Compound	Method	Remark	Result
SiBr4* → SiBr3* + Br* on the Si-terminated (10-11) surface of hexagonal MoSi2	harmonic transition-state theory on RPBE//rev-vdW-DF2	the surface itself rearranges	log10 kb (s⁻¹ per site, unit coverages) at 300 °C 2.9; log10 γ at 300 °C, γ = reaction probability per gas-surface collision -13.7
loss of one F atom from adsorbed SiFI2 to the Ni/Si-terminated NiSi(111) surface, leaving SiI2* and F*	harmonic transition-state theory on RPBE//rev-vdW-DF2	the surface itself rearranges; a bond is so stretched that an adsorbate may be little more than its pieces; no saddle was found on the path	log10 kb (s⁻¹ per site, unit coverages) at 300 °C 4.3